First-principles data

* Cu2O(100) with 5.6 bridging OH per nm² (a model of copper's native oxide) versus amorphous SiO2 with 4.1 OH per nm², initial uptake of HfCl4 with no inhibitor, precursor at 10 Pa: transition-state theory on HSE06-D3(BJ)//r2SCAN+rVV10 (no better than guessing on published processes) (remark: r2SCAN+rVV10 missed its lab check on sticking probabilities; first steps on ideal surfaces, not a film's selectivity; one patch of a glass that a learned potential made; the slab has a lower form; this approach missed its lab check on selectivity) log₁₀ of the uptake-rate ratio of oxidized Cu to SiO₂ at 150 °C 0.0, log₁₀ of the uptake-rate ratio of oxidized Cu to SiO₂ at 250 °C 0.0, log₁₀ of the uptake-rate ratio of oxidized Cu to SiO₂ at 350 °C 0.0